DFT results

* ScAlWO6 (P-31c, no. 163): AM05 computed band-gap energy 2.42 eV
* Zn5S2Te3 (Imm2): r²SCANh computed band-gap energy 1.88 eV
* Rb2TeO2F4 (I4/m, no. 87), ε_[001] = -2.4%, uniaxial: HSE12 computed band-gap energy 5.84 eV
* ZrNb3O6 (R-3): HSE06 computed band-gap energy 1.94 eV
* Zr3Pt (Pm-3n), on the lattice of Ti3Pt: LDA computed band-gap energy 0.00 eV
* Ga7AlSe8 (P3m1): HSE06+D3(BJ) computed band-gap energy 1.60 eV
* MgCd2Be2Te5 (I-4m2, no. 119): r²SCAN computed band-gap energy 2.11 eV
* SnSi3 (R3m), -1.6% biaxial strain in the (0001) plane: WC computed band-gap energy 0.00 eV
* Cr2RuIr5 (I4/mmm, no. 139): TASK (remark: doubtful) computed band-gap energy 0.00 eV
* Ti5Mn3Ge4 (C2/m, no. 12): mBEEF (remark: doubtful) computed band-gap energy 0.00 eV
* In2NAs (R3m, no. 160): vdW-DF3-opt1 computed band-gap energy 0.00 eV
* Hf3MoW2N6 (R32, no. 155): HSE06 computed band-gap energy 0.00 eV
* InP (P4_2/mnm, no. 136): QSGW computed band-gap energy 1.49 eV; vs experimental value: InP (phase not stated): band gap 1.42 eV (0 K, direct, at zone centre)
* W5Mo4 (I4/mmm, no. 139), (100) in-plane biaxial strain of -3%: HISS computed band-gap energy 0.00 eV
* Ga4GeSb2Te (I-42m): HSE06 computed band-gap energy 0.82 eV
* CdHgZnSe3 (P3m1, no. 156): vdW-DF-cx computed band-gap energy 0.00 eV
* InAl3B2Sb6 (P3m1, no. 156): LDA computed band-gap energy 0.00 eV
* CoNi3Si8 (Cmmm): SOGGA computed band-gap energy 0.00 eV
* RbCdCl3 (P6_3/mmc, no. 194), biaxially strained by +1.5% in the (10-10) plane, cell otherwise fixed: r²SCAN+D3(BJ)-ATM+SOC computed band-gap energy 4.19 eV
* La2C2P4ClF (Pm): r²SCAN computed band-gap energy 0.22 eV
* SnBr4 (I-42m): HSE06+D3 computed band-gap energy 4.00 eV
* Al5P4Sb (Cm, no. 8), fixed Ga5P4Sb cell: r²SCAN computed band-gap energy 0.92 eV
* Se2S (C2, no. 5), (010) in-plane biaxial strain of -1.2%: LDA computed band-gap energy 1.16 eV
* VZrCrRu (P4mm): WC computed band-gap energy 0.00 eV
* Be2ZnSe3 (Cc), +3.6% biaxial strain in the (001) plane: TASK computed band-gap energy 3.82 eV
* Rh3PtGa2 (P2/m, no. 10): optPBE-vdW computed band-gap energy 0.00 eV
* MgZn3Se4 (P3m1, no. 156), fixed MgZn3S4 cell: revM11 computed band-gap energy 7.91 eV
* LiIrSe2 (R-3m, no. 166), biaxially strained by +3% in the (11-20) plane, cell otherwise fixed: mTASK computed band-gap energy 1.54 eV
* Ga2TeS (R3m, no. 160), at 2 GPa: HSE06+D3(BJ) computed band-gap energy 1.15 eV
* Ga3AlNSb3 (Cm): vdW-DF-cx computed band-gap energy 0.00 eV
* AsCrF6 (R-3, no. 148): r²SCAN computed band-gap energy 2.64 eV
* W5Mo3 (Im-3m, no. 229), fixed Ta5Mo3 cell: HSE06 computed band-gap energy 0.00 eV